Simulation summary

With HSE12s+SOC, we obtain for tetragonal Mg₄PdAl in I422 a density of states within about 0.2 eV of the Fermi level of 0.286 states/eV per atom.
With r2SCAN, we obtain for tetragonal Ta₂CO in P4/mmm a density of 14.70 g/cm³, a mean distance to the nearest neighbour of 2.214 Å, a lattice constant a of 3.154 Å, a lattice constant c of 4.427 Å and a mean distance from the Ta site to its 6 nearest neighbours of 2.225 Å.
With PBEsol, we obtain for tetragonal ordered ZnS₀.₂₅Se₀.₅Te₀.₂₅ in I4̄2m a hole mass (harmonic mean over directions) of 0.259 m_e, a shear modulus (Hill average) of 28.78 GPa, a Young's modulus (Hill average) of 75.04 GPa, an elastic constant C11 of 87.86 GPa and an elastic constant C12 of 51.33 GPa.
Calculations on orthorhombic ScInGaAl in Pmmm with HSE06 yield a bulk modulus of 76 GPa.
With PET-MAD-S 1.6 (machine-learned potential), we obtain for tetragonal HfTi₂Zn in P4/mmm (remark: doubtful: it relaxed to a cell whose proportions differ from the given one's by over 8%) a volume of 17.8 Å³ per atom.
With HSE06, we obtain for Pb3CdSSe3 in R3m a theoretical band gap of 0.99 eV.
With HSE06, we obtain for tetragonal ScTaP₂ in P4/mmm an elastic Debye temperature of 444.4 K.
Calculations on chalcopyrite-type CuPN₂ (biaxial ε_∥ = -1.6%, (110) plane) with PBEsol (remark: without LO-TO splitting) yield a top optical phonon of 1000 cm⁻¹.
Calculations on trigonal In₄Al₂AsBi₅ in P3m1 with PET-MAD-S 1.6 (machine-learned potential) yield a volume of 34.5 Å³ per atom.
With PBEsol, we obtain for cubic AgIn₂ in Fm3̄m a lowest optical phonon at the zone centre (negative if imaginary) of 106.8 cm⁻¹, an electron-phonon coupling constant λ of 0.446 and an electrons' mean free path at 300 K of 13.76 nm.
With HSE06, we obtain for Ti4AlGe in I422 a lowest optical phonon at the zone centre (negative if imaginary) of 127.3 cm⁻¹.
Calculations on tetragonal LaIrSn₃ in I4mm with PBEsol yield a lowest optical phonon at the zone centre (negative if imaginary) of 61.76 cm⁻¹.
With r2SCAN, we obtain for NiAuAg2 in R3m a lattice constant a of 2.846 Å, a lattice constant c of 27.10 Å, a density of 12.35 g/cm³ and a mean distance to the nearest neighbour of 2.704 Å.
Calculations on titanite-type CaGe2O5 in C2/c with HSE06 yield a theoretical smallest direct gap of 4.652 eV.
Calculations on rhombohedral Zr₂Mo₃Ir in R3̄m ([112̄0]–[11̄00] shear strain: +4.5%) with AM05 yield a density of states within about 0.2 eV of the Fermi level of 0.759 states/eV per atom, an energy relative to the unstrained cell of 7.856 meV/atom and a shear stress of 3.169 GPa.
With LDA, we obtain for tetragonal Rh₄NiIrAl₆ in I4/mmm a volume of 12.8 Å³ per atom.
With PBEsol, we obtain for orthorhombic ZnY₃N in Pmmm (in the unit cell of MgY₃N) a theoretical band gap of 0.00 eV.
With PBEsol, we obtain for monoclinic Bi₂InTe₃SeCl in Cm a density of 7.070 g/cm³, a mean distance to the nearest neighbour of 2.902 Å, a lattice constant a of 13.62 Å, a lattice constant b of 4.209 Å, a lattice constant c of 9.851 Å and a β of the conventional cell of 121.0 °.
Calculations on hexagonal WSi₂ (biaxial ε_∥ = +1%, (101̄0) plane) with PET-MAD-S 1.6+D3(BJ) (machine-learned potential) yield a lowest optical phonon at the zone centre (negative if imaginary) of 151.5 cm⁻¹.
With PBEsol, we obtain for orthorhombic ordered SrS₀.₂₅Se₀.₇₅ in Pmmm an energy of formation of -2.11 eV per atom.
With GFN1-xTB (tight binding), we obtain for trigonal InAl₂PAs₂ in P3m1 (+1% [0001] uniaxial strain) an energy relative to the unstrained cell of 0.587 meV/atom and a uniaxial stress, positive in tension of 0.844 GPa.
With PET-MAD-S 1.6 (machine-learned potential), we obtain for Y2PdCuAl4 in Amm2 a shear modulus (Hill average) of 49.64 GPa, a Young's modulus (Hill average) of 124.3 GPa, a Poisson's ratio (Hill average) of 0.252, a longitudinal speed of sound in a polycrystal of 5.422 km/s, a transverse speed of sound in a polycrystal of 3.120 km/s and an elastic Debye temperature of 389.7 K.
Calculations on orthorhombic TiNb in Cmmm with r2SCAN yield an energy of formation of 0.10 eV per atom.
With r2SCAN+rVV10, we obtain for RuNi in P-3m1 a density of states within about 0.2 eV of the Fermi level of 1.317 states/eV per atom and a mean Fermi velocity of 2.927 10⁵ m/s.
Calculations on BaSrAgBi in F-43m (at 4 GPa) with PBEsol yield a volume of 30.1 Å³ per atom.
Calculations on CuAu-ordered Al₀.₅Ga₀.₅N with PBEsol yield a lowest optical phonon at the zone centre (negative if imaginary) of 251.5 cm⁻¹, a mean lattice thermal conductivity at 300 K of 131.3 W/(m K), a lattice thermal conductivity across the c axis at 300 K of 144.5 W/(m K) and a mean lattice thermal conductivity at 300 K with a single isotope of each element of 140.0 W/(m K).
Calculations on monoclinic BaSr₂ZnTe₄ in P2/m with PBEsol yield an energy of formation of -1.21 eV per atom.
Calculations on rock-salt TiC in Fm-3m (+1.5% uniaxial strain along [001], other dimensions held) with r2SCAN+rVV10 yield a density of states within about 0.2 eV of the Fermi level of 0.129 states/eV per atom, a Drude plasma energy (mean over directions) of 3.816 eV, a Drude plasma energy (in the basal plane) of 3.812 eV, a Drude plasma energy (along c) of 3.824 eV, a resistivity times mean free path, ρλ (mean over directions) of 23.28 10⁻¹⁶ Ω m² and a resistivity times mean free path, ρλ (in the basal plane) of 23.25 10⁻¹⁶ Ω m².
Calculations on tetragonal Ba₃Ti₂S₇ in I4/mmm with optPBE-vdW yield a volume of 24.6 Å³ per atom.
Calculations on orthorhombic Cu₂GeSeTe₂ in Cmc2₁ with r2SCAN (remark: without LO-TO splitting) yield a top optical phonon of 229 cm⁻¹.
Calculations on tetragonal LaSb₂O₄Cl in P4/mmm with SCAN+rVV10 yield a volume of 16.4 Å³ per atom.
With r2SCAN-L, we obtain for tetragonal W₄CuGa in I422 a volume of 15.0 Å³ per atom.